r2SCAN+rVV10//rev-vdW-DF2 run on reaction Si3H8* → SiH3SiH2* + SiH3* on Ru/Si-terminated CsCl-type RuSi(110) precovered with 3.1 PF3 per nm², surface cell area 0.97 nm² (remark: the same calculation in rev-vdW-DF2 missed its lab check on clean surfaces' barriers; an adsorbate has partly split; it may split as it lands; the saddle has no imaginary mode on a rigid slab; the barrier may be too low, as DFT didn't follow the whole path) finished: intrinsic activation energy of the surface step, from the adsorbed reactant = 1.10 eV
ωB97M-V/C-PCM//B3LYP-D4 run on aqueous Ge-O scission with F⁻ as the etching species (Ge(OH)3-OGe(OH)3 cluster for GeO2), without additional explicit water molecules, etchant 1 mol L⁻¹, associative route (remark: this method missed its lab check; the vibrations don't confirm a saddle; with so few waters the barrier may be far off) finished: Gibbs energy of activation at 25 °C taken as the largest increase from the reactants or any preceding minimum = 63.3 kJ/mol, log10 of the Eyring rate constant per bond (s⁻¹) at 25 °C and 1 M etchant = 1.7
r2SCAN meta-GGA run on beta-silicon nitride, Ge_Si–H_i center, spin state with total moment 1 μB for defect charge -2 and 0 μB for defect charge -3, metastable form of the defect at charge -2 (remark: it has rearranged away from the named sites; one charge is never the lowest (negative U); the pair isn't bound at some charges; such values missed their lab check) finished: PL FWHM (0 K, hole capture, initial charge -3) = 0.53 eV
RPBE + dilute-defect thermodynamics with r2SCAN vibrations run on molybdenum disilicide in I4/mmm, antisite–interstitial pair (Mo_Si + Si_i), lowest-energy configuration found (remark: not checked against measurements; may not be converged with the cell's size) finished: log10 ceq (per lattice site) at 400 °C, stoichiometric composition = -56.2, log₁₀ of the thermal-equilibrium defect concentration per lattice site at 400 °C for an 0.2 at.% Mo excess = -36.7, log₁₀ of the thermal-equilibrium defect concentration per lattice site at 400 °C for an 0.2 at.% Si excess = -68.8
RPBE//r2SCAN+rVV10 run on otherwise H-terminated Si(110), reaction I* + H* → HI(g) (recombinative desorption) at two top atoms that face each other across a trough (Si-I and Ge-H), 1.25 nm² surface cell (remark: r2SCAN+rVV10 missed its lab check on barriers; no saddle was found) finished: activation energy = 2.24 eV
HSE06 on r2SCAN geometries run on amorphous In-Ga-Zn oxide (In:Ga:Zn = 2:1:2), Zn atom (neighbours O at 1.93, 1.94 and 1.97 Å; H at 1.63 Å; nearest metal Zn at 3.06 Å; 1.63 Å from the defect) at interstitial H (charge -1; as H on metal; nearest metals Zn at 1.6 Å, In at 1.9 Å, Ga at 3.4 Å, Zn at 3.5 Å and Zn at 3.5 Å) (remark: such values missed their lab check; a learned potential made the glass; usually not the lowest form at this charge) finished: ⁶⁷Zn NMR quadrupolar coupling parameter C_Q = 5.5 MHz, electric-field-gradient (EFG) asymmetry η = 0.75
r2SCAN meta-GGA run on hafnon (hafnium orthosilicate), point defect Bi_Hf, M_tot = 0 μ_B at q = +1, M_tot = 1 μ_B at q = 0 (remark: such energies were too low in their lab check) finished: vertical emission energy for recombination of a conduction band electron with the defect in charge state +1 = 3.89 eV, vertical optical transition energy for electron ionization at q = 0 = 5.73 eV, classical (Franck-Condon) emission energy for radiative hole capture at charge 0 = 0.26 eV, vertical excitation energy from the VBM to the defect level, initial charge state +1 = 2.10 eV
DFT-LDA run on anatase-type TiO2 with 4 substitutional V and 1 vacancy, all on the Ti sublattice, per 12-formula-unit cell, fully optimized lattice, most stable atomic arrangement found (remark: the same calculation in r2SCAN+rVV10 missed its lab check; these methods wrongly put other TiO2 phases below rutile) finished: total energy with respect to the rutile phase = -24.8 meV per formula unit
ωB97M-V/C-PCM//B3LYP-D4 run on H2O, assisted by NH3, cleaving the Si-Si bond of SiHF-Si in water on an edge of a ten-atom silicon cluster capped with H modelling a (100) surface, extra explicit waters: 3, etchant: 1 M, mechanism: associative (remark: this method missed its lab check; no saddle was found, so a constrained structure stands in for it) finished: ΔG_TS2 (Si-Si breaking, T = 25 °C, relative to the free reactants) = 30.1 kJ/mol
DFT (PBEsol) run on yttrium and germanium co-doped monoclinic HfO2 (P21/c) on 12.5% and 6.25% of cation sites respectively, with 3.12% of O sites vacant for charge compensation, σ = 0, single SQS configuration, Hf26Y4Ge2O62 finished: mean static dielectric constant at fixed strain = 17.7, lowest principal static dielectric constant at constant strain = 15.1, intermediate principal static κ at fixed strain = 18.3, largest principal static dielectric constant at fixed strain = 19.7
r2SCAN meta-GGA run on molybdenum in Im-3m, O_i–P_Mo defect pair, supercell of 108 sites, d_pair = 2.81 Å, no host neighbors in common, CN(O–Mo) = 5 (remark: not checked against measurements; the interaction reaches far, so further shells and periodic images may matter) finished: binding energy of the complex (positive if association is favoured) = 0.646 eV
harmonic transition-state theory on RPBE//rev-vdW-DF2 run on Ta(CH3O)5(NH2)* + H* → Ta(CH3O)4(NH2)* + CH3OH* on the N-terminated ε-TaN(10-11) surface (remark: a bond is so stretched that an adsorbate may be little more than its pieces) finished: log10 of the backward rate constant in site⁻¹ s⁻¹ at 300 °C and unit coverages = -3.5